Computed values

The reaction Sc* + F* + Sn(acac)2(g) → Sc(acac)* + SnF(acac)(g) at a top Sc atom (originally bonded to 6 F) on six-coordinated surface site of ScF3(100) (1.62 nm² cell) was studied in RPBE//r2SCAN+rVV10 (remark: not checked against measurements), where its reaction energy of the ligand's uptake equals -0.72 eV.
the gas-phase reaction Hf(OMe)4(NH2Me) → Hf(OMe)4 + MeNH2 was studied in ωB97M-V//PBE0-D3(BJ) (remark: not checked against measurements), where its bond dissociation enthalpy at 298 K equals 71.3 kJ/mol, its Gibbs energy of reaction at 298 K and 1 bar equals 28 kJ/mol, its Gibbs energy of reaction at 500 K and 1 bar equals -1 kJ/mol and its Gibbs energy of reaction at 700 K and 1 bar equals -30 kJ/mol.
Within r2SCAN, a Ga atom (bonded to 4 O; 3.16 Å from the defect) at interstitial H (charge +1; as a hydroxyl; nearest metals In at 2.6 Å, Zn at 2.7 Å, In at 2.7 Å, Ga at 2.7 Å and In at 2.8 Å) in amorphous InGaZnO_x (In/Ga/Zn molar ratio 3/1/1) (remark: such values missed their lab check; a learned potential made the glass) is found to have a quadrupole coupling C_Q of ⁷¹Ga of 17.9 MHz and a field-gradient asymmetry η of 0.65.
Within PBE0-D3(BJ)//ωB97X-D3(BJ), the reaction SiHBrI2(g) → SiHBrI(g) + I(g) (remark: not checked against measurements) is found to have a bond dissociation energy at 0 K of 2.98 eV.
Within rev-vdW-DF2, C2H4 adsorbed on Ni-terminated δ-Ni2Si(100) (axes b < a < c) (remark: this method missed its lab check on binding energies) is found to have a harmonic free energy of adsorption at 10 Pa (200 °C) of -0.18 eV, a harmonic free energy of adsorption at 10 Pa (300 °C) of 0.05 eV and a harmonic free energy of adsorption at 10 Pa (400 °C) of 0.28 eV.
the gas-phase dissociation ZnCl(iPr-amd) → Zn(iPr-amd) + Cl (iPr-amd: N,N'-diisopropylacetamidinato) was studied in B2GP-PLYP-D3(BJ)//ωB97X-D3(BJ) (remark: not checked against measurements), where its bond dissociation energy at 0 K equals 4.66 eV.
Within r2SCAN+rVV10, the reaction O(surface) + Cl2(g) → 2 Cl(surface) + 1/2 O2(g) on initially bare NiO(100), after replacing 5.8 O per nm² by 2 Cl each (1.38 nm² cell) (remark: not checked against measurements; a rebuilt layer, which a real surface needn't reach) is found to have a mean reaction energy (from zero up to this coverage) of -0.95 eV.
Within PBEsol, a rutile TiO2/SnO2 (001) superlattice (3 and 3 cation planes in turn, stress-free, space group Amm2, the ideal rutile cell's axes a ≤ b) (remark: not checked against measurements) is found to have a lattice constant a of 4.681 Å, a lattice constant b of 4.681 Å, a lattice constant c of 3.092 Å, a volume per formula unit of 33.87 Å³ and a largest deviation of a cell angle from 90° of 0.3 degrees.
Within rev-vdW-DF2, HCl adsorbed on the Co/Si termination of CoSi2(110) is found to have a shortest bond from adsorbate Cl to surface Co of 2.54 Å and a Cl-H bond length within the adsorbate of 1.30 Å.
Within transition-state theory on r2SCAN+rVV10, the reaction O-H* + BCl3 → O-BCl2* + HCl on non-crystalline SiO2 with 4.1 surface OH groups per square nanometer (1.45 nm² cell, gas at 10 Pa) (remark: this method missed its lab check on sticking probabilities; one patch of a glass that a learned potential made; the slab has a lower form) is found to have a Arrhenius activation energy of the reaction from the adsorbed state (250 °C) of 0.26 eV, a log10 of the prefactor of the reaction from the adsorbed state in s⁻¹ (250 °C) of 13.0, a log10 of the rate constant of the reaction from the adsorbed state in s⁻¹ (250 °C) of 10.5, a log10 of the reverse rate constant in s⁻¹ (250 °C) of 8.6 and a log10 of the reaction probability per collision (250 °C) of -0.1.
single Cs atom on freestanding 1H-NbS2 monolayer with one S vacancy in the top S layer was studied in rev-vdW-DF2 (remark: the same calculation in r2SCAN+rVV10 missed its lab check), where its energy relative to the free atom (at the transition state for passing through) equals 4.17 eV, its energy relative to bulk Cs (at the transition state for passing through) equals 4.88 eV and its energy relative to an adatom on the pristine sheet (at the transition state for passing through) equals 7.94 eV.
A Cu(C) center in C (carbon) [No. 227] (neutral, 3 unpaired electrons, 1e20 defects/cm³) was studied in r2SCAN + T-matrix and Boltzmann transport (remark: this method missed its lab check; leaves out scattering by the defect's spin or reorientation), where its mean phonon-defect scattering rate (4 THz) equals 1.9 ns⁻¹, its mean phonon-defect scattering rate (6 THz) equals 61 ns⁻¹, its mean phonon-defect scattering rate (8 THz) equals 390 ns⁻¹, its mean phonon-defect scattering rate (12 THz) equals 53 ns⁻¹, its mean phonon-defect scattering rate (16 THz) equals 95 ns⁻¹ and its mean phonon-defect scattering rate (24 THz) equals 110 ns⁻¹.
Within r2SCAN + Boltzmann transport with electron-phonon scattering, TiCr2 [Fd-3m] (remark: this method missed its lab check) is found to have a phonon-limited resistivity at 295 K of 14.0 μΩ cm and an electron mean free path at 295 K, as ρλ over the phonon-limited resistivity of 9.43 nm.
O on Se's site beside O on Se's site in the same plane in free-standing monolayer 2H-WSe2 was studied in r2SCAN+rVV10 (remark: not checked against measurements), where its binding energy (positive if they attract) (between neutral defects) equals -0.06 eV.
the reaction GeHCl2(g) → GeCl2(g) + H(g) was studied in CCSD(T)//ωB97X-D3(BJ) (remark: not checked against measurements), where its bond dissociation energy at 0 K equals 1.29 eV.
The etch step H2O2(g) → H2O (near the surface, with no covalent bond to it) + O (on a further Si and a further Si), with the surface's Si-Si parted (the first reaction of H2O2 near the Si-Ge back bond of (*Ge)2(*SiH)SiH; Ge in place of two of the site's Si neighbours) on Si(100)-(2×1), with one H on each dimer atom (1.18 nm² cell) was studied in transition-state theory on RPBE//r2SCAN+rVV10 (remark: r2SCAN+rVV10 missed its lab check on barriers; another bond may react more easily), where its log10 of the rate of crossing the barrier in s⁻¹ (from the gas at 1 Torr, per free site, 25 °C) equals -14.3, its log10 of the rate of crossing the barrier in s⁻¹ (from the gas at 1 Torr, per free site, 250 °C) equals -7.3 and its log10 of the rate of crossing the barrier in s⁻¹ (from the gas at 1 Torr, per free site, 600 °C) equals -3.4.
Within r2SCAN+rVV10, a surface Ga atom (bonded to 4 O, and to Cl of the adsorbate; 2.1 Å below the adsorbate-free surface's top heavy atom) beside intact adsorbed TiCl4 on bare amorphous InGaZnO4 substrate (coverage 0.86 per nm²) (remark: one small patch, and a learned potential made the glass) is found to have a shortest bond length Ga-O of 1.81 Å, a longest bond length Ga-O of 1.94 Å and a bond length Ga-Cl (to the adsorbate) of 2.54 Å.
perovskite SrTiO3 with 1 C for Ti in 8 formula units (stress-free, space group P1, pseudocubic axes a ≤ b ≤ c, single domain at 0 K and fixed strain) was studied in LDA (remark: the same calculation in r2SCAN+rVV10 missed its lab check; the cell is polar, so this may be a frozen ferroelectric's response; omits the quantum motion that keeps real SrTiO3 non-polar), where its mean static permittivity equals 92.6, its static permittivity along a equals 77.1, its static permittivity along b equals 103 and its static permittivity along c equals 98.0.
a Si dangling bond (backed by two Ge and one Si) near the interface of HfO2/SiO2 on Si0.75Ge0.25(001) strained to Si (0.6 Å into the Si0.75Ge0.25 from interface 4, the lower (001) face of Si0.75Ge0.25 against SiO2, total charge +1, reaction: Si-H + H on an anion → bare Si + H2) was studied in HISS + transition-state theory with a kT/h prefactor (remark: one path at one site in one model; an end point may not be fully relaxed; the same calculation in HSE06 missed its lab check), where its log10 of the zero-point-corrected forward rate per second (at 125 °C) equals 7.6 and its log10 of the zero-point-corrected forward rate per second (at 400 °C) equals 10.0.
Within ωB97M-V//ωB97X-D3(BJ), the gas-phase dissociative electron attachment e⁻ + Si2H5(NiPr2) → SiH3SiHN(CH(CH3)2)2 + H⁻ (parent molecule: (diisopropylamino)disilane) (remark: not checked against measurements) is found to have a thermochemical threshold energy at 0 K of 2.88 eV.
Within PBEsol, the band of the scissor of CH2 bonded to C and N (mixed with the antisymmetric deformation of CH3 bonded to C; antisymmetric deformation of CH3 bonded to N; 3 modes per cell) at the reacting site after the step O-H* + Hf(NEtMe)4 → O-Hf(NEtMe)3* + HNEtMe on dimerized Ge(100)-(2×1) slab with one Ge–OH and one Ge–H bond per dimer (all Ge–OH on the same side of the row) (1.3 nm² cell) (remark: not checked against measurements; the product may have lower forms) is found to have an infrared intensity (per cell, field normal to the surface) of 0.6 km/mol.
the reaction SiH2F2* → SiH2F* + F* on Mo(111) was studied in rev-vdW-DF2 (remark: not checked against measurements), where its reaction energy (each species adsorbed separately) equals -1.13 eV.
An O atom (neighbours Ga at 1.88 Å (which has 4 O), Zn at 1.96 Å (4 O), In at 2.16 Å (4 O), Zn at 2.28 Å (4 O); 2.61 Å from the defect) at an O vacancy holding one H (charge +1; as H on metal; the missing O was bonded to 1 In, 1 Ga and 1 Zn; nearest metals Ga at 1.6 Å, In at 2.1 Å, Zn at 2.4 Å, Zn at 3.2 Å and Zn at 3.3 Å) in amorphous InGaZnO_x (In/Ga/Zn molar ratio 1/1/2) was studied in HSE06 on r2SCAN geometries (remark: such values missed their lab check; a learned potential made the glass), where its quadrupole coupling C_Q of ¹⁷O equals -3.15 MHz and its field-gradient asymmetry η equals 0.75.
A Cr(i) center in monoclinic hafnium(IV) oxide [No. 14] (in the growth that favours it most, with chemical potentials relative to the elements of 0 eV for Cr) was studied in r2SCAN with HSE06 band edges (remark: a lower state may be missing; not checked against measurements), where its formation energy with Fermi level at valence band top (charge +2) equals -4.16 eV, its formation energy with Fermi level at valence band top (charge +1) equals -0.54 eV, its formation energy with Fermi level at valence band top (charge 0) equals 4.35 eV, its formation energy with Fermi level at valence band top (charge -1) equals 9.53 eV, its formation energy with Fermi level at valence band top (charge -2) equals 14.96 eV and its formation energy with Fermi level in mid gap equals 1.52 eV.